{"compound": "NiAl", "space_group": "Pm-3m", "system": "interstitial Cl, under 1 bar each of HCl and H2, if no compound forms", "method": "RPBE on rescaled r2SCAN geometries", "remark": "not checked against measurements; the small cell strains the interstitial, raising its energy", "log10 of the equilibrium concentration of dissolved Cl in atoms per host atom at 100 °C": -91.1, "log10 of the equilibrium concentration of dissolved Cl in atoms per host atom at 400 °C": -52.5, "log10 of the equilibrium concentration of dissolved Cl in atoms per host atom at 800 °C": -34.6}
{"compound": "palladium", "space_group": "Fm3̄m", "system": "Cl trapped at a vacancy, exposed to Cl₂ gas at 1 bar, equilibrium vacancy population, compound formation suppressed", "method": "PBEsol on rescaled r2SCAN geometries", "remark": "not checked against measurements; run without spin, though r2SCAN would give the crystal moments", "log10 of the equilibrium concentration of dissolved Cl in atoms per host atom at 100 °C": -21.5, "log10 of the equilibrium concentration of dissolved Cl in atoms per host atom at 400 °C": -13.1, "log10 of the equilibrium concentration of dissolved Cl in atoms per host atom at 800 °C": -9.2}
{"compound": "ScAl", "space_group": "Pm-3m", "system": "interstitial Cl, under 1 bar of Cl2, if no compound forms", "method": "PBEsol on rescaled r2SCAN geometries", "remark": "not checked against measurements", "log10 of the equilibrium concentration of dissolved Cl in atoms per host atom at 100 °C": -14.7, "log10 of the equilibrium concentration of dissolved Cl in atoms per host atom at 400 °C": -10.2, "log10 of the equilibrium concentration of dissolved Cl in atoms per host atom at 800 °C": -8.1}
{"compound": "ruthenium monoaluminide", "space_group": "Pm3̄m", "system": "interstitial Cl (Clᵢ), p(Cl₂) = 1 bar, compound formation neglected", "method": "r2SCAN+rVV10 on rescaled r2SCAN geometries", "remark": "not checked against measurements", "log10 of the equilibrium concentration of dissolved Cl in atoms per host atom at 100 °C": -66.1, "log10 of the equilibrium concentration of dissolved Cl in atoms per host atom at 400 °C": -38.8, "log10 of the equilibrium concentration of dissolved Cl in atoms per host atom at 800 °C": -26.1}
{"compound": "molybdenum", "space_group": "Im3̄m", "system": "interstitial Cl (Clᵢ), HCl/H₂ atmosphere at 1 bar per gas, in the absence of compound formation", "method": "r2SCAN+rVV10 on rescaled r2SCAN geometries", "remark": "not checked against measurements", "log10 of the equilibrium concentration of dissolved Cl in atoms per host atom at 100 °C": -100.2, "log10 of the equilibrium concentration of dissolved Cl in atoms per host atom at 400 °C": -57.7, "log10 of the equilibrium concentration of dissolved Cl in atoms per host atom at 800 °C": -37.8}